Computed values

hybrid DFT (HSE06) gives a Ga-site vacancy close to the SiO2/GaN(1-100) interface (6.2 Å from interface 2 on the GaN side, site with 4 N neighbors) (remark: one site in one model; a metastable level; the defect moves or rebonds away from this site; a broken-symmetry spin state; this method missed its lab check) a transition level above valence band of GaN (+2/+1) of 1.13 eV, a transition level below conduction band of GaN (+2/+1) of 2.09 eV, a transition level above valence band of amorphous SiO2 (+2/+1) of 2.40 eV and a transition level below conduction band of amorphous SiO2 (+2/+1) of 5.08 eV.

DFT (r2SCAN) gives a (V_N + 2H) defect near the interface of Al2O3 with the GaN(0001) substrate (1.5 Å from the Al2O3/Ga-face GaN(0001) interface (interface 1), on the GaN side) (remark: one site in one model; the same calculation in HSE06 missed its lab check) a transition level above valence band of GaN (+1/-1) of 2.28 eV.

TASK gives Al2SiO5/GaN(0001) interface with a nearby oxygen vacancy (depth 3.7 Å in a-Al2SiO5 from interface 2 (N-face GaN (000-1) against Al2SiO5), site coordinated by 1 Al and 1 Si) (remark: one site in one model; a metastable level in HSE06; includes a wider rearrangement of the stack; not converged with the cell's size; the same calculation in HSE06 missed its lab check) a transition level above valence band of GaN (+1/0) of 2.38 eV.

DFT (r2SCAN) predicts that an Al-vacancy defect near the interface of pseudomorphically strained Al0.25Ga0.75N on GaN(0001) (d = 4.2 Å from interface 1 into Al0.25Ga0.75N, the Ga face (0001) of GaN against Al0.25Ga0.75N, 4-fold N coordination) (remark: one site in one model; a metastable level in HSE06; a broken-symmetry spin state; the same calculation in HSE06 missed its lab check) has a transition level above valence band of GaN (+1/0) of 0.06 eV.

HISS predicts that an N vacancy with added 2 H near the interface of Si3N4 on the polar faces of GaN (1.4 Å into the amorphous Si3N4 from interface 2, the N face, (000-1), of GaN against Si3N4) (remark: one site in one model; one charge is only metastable; the passivant doesn't stay bonded at the defect; the same calculation in HSE06 missed its lab check) has a transition level above valence band of GaN (+2/+1) of 0.16 eV.

DFT (r2SCAN) predicts that interstitial H near the HfO2/GaN(0001) interface (0.1 Å from interface 2 toward the GaN bulk, N-polar GaN(000-1) in contact with HfO2, +1 charge state bonded to 1 N, -1 charge state bonded to 3 Hf) (remark: one site in one model; a metastable level in HSE06; includes a wider rearrangement of the stack; the H stays a proton, with its electrons on the stack's own atoms; not converged with the cell's size; the same calculation in HSE06 missed its lab check) has a transition level above valence band of GaN (0/-1) of 0.63 eV.

DFT (r2SCAN) gives an N-vacancy defect near the interface of pseudomorphically strained Al0.5Ga0.5N on GaN(0001) (1.6 Å deep in GaN from interface 1, the Ga-polar (0001) face of GaN in contact with Al0.5Ga0.5N, 4-fold Ga coordinated) (remark: one site in one model; one charge is only metastable; the same calculation in HSE06 missed its lab check) a transition level above valence band of GaN (+3/+2) of -0.11 eV, a transition level above valence band of GaN (+3/+1) of -0.12 eV, a transition level above valence band of GaN (+2/+1) of -0.13 eV, a transition level above valence band of GaN (+1/0) of 2.44 eV and a transition level above valence band of GaN (0/-1) of 2.60 eV.